| Crystal | Symmetry | Case | Functional | Result |
|---|---|---|---|---|
| SnGeS2SeTe | P1 | - | r2SCAN+D3(BJ) | density of states within about 0.4 eV of the Fermi level 0.135 states/eV per atom; energy of mixing from Ge2S2SeTe and Sn2S2SeTe in the Pm structure 22.45 meV/atom |
| ScZr4N | P-1 | neutral zirconium interstitial, simulation box of 36 atoms | PBEsol | density of states within about 0.4 eV of the Fermi level 0.958 states/eV per atom |
| Zr4C2NO | R-3m | - | HSE06 | density of states within about 0.4 eV of the Fermi level 0.243 states/eV per atom |
| ZrWS3Se | Pm | - | rev-vdW-DF2 | density of states within about 0.4 eV of the Fermi level 0.512 states/eV per atom |